Calculated properties

Ag2P2O7 in C2/m; r2SCAN; volume 14 Å³ per atom
magnesium phosphide MgP4 in P2_1/c, monoclinic; LAK; calculated least direct gap 1.24 eV
rubidium telluride Rb2Te in Pbcm, orthorhombic; HSE06; calculated least direct gap 2.47 eV; calculated band gap with spin-orbit coupling 2.24 eV [experimental value: Rb2Te (phase not stated): band gap 3.3 eV]
AgHg2AsS4 in Cm, monoclinic; r2SCAN+rVV10; energy of formation -0.2 eV per atom
lutetium chromium selenide LuCrSe3 in Fddd, orthorhombic; r2SCAN+rVV10; density 6.55 g/cm³; energy above competing phases 26 meV/atom; cohesive energy 4.73 eV/atom
potassium iridium oxide KIrO4 in I4_1/a, tetragonal; r2SCAN; largest atomic moment 0.55 μB; magnetisation 0.00 T; lead of parallel spins over the best other order -8 meV per magnetic atom
cesium gold antimonide Cs3Au3Sb2 in R-3m, rhombohedral; r2SCAN; net moment 0.0 μB per atom
Os-Zn compound OsZn in P-6m2, hexagonal; r2SCAN; density 15.33 g/cm³; cohesive energy 4.58 eV/atom; states at Fermi level 0.68 per eV per atom